Computed values

Compound	Symmetry	System	Theory	Remark	Result
BaAuCu	No. 187	Cd incorporated on the Au sublattice, 1/8 substitution	HSE06 hybrid DFT	doubtful	density of states within about 0.4 eV of the Fermi level 0.363 states/eV per atom
LaMnIn5	No. 123	-	DFT (PBEsol)	-	density of states within about 0.4 eV of the Fermi level 0.620 states/eV per atom; spin polarisation near the Fermi level -28.70 %; largest spin moment on one atom 3.080 μB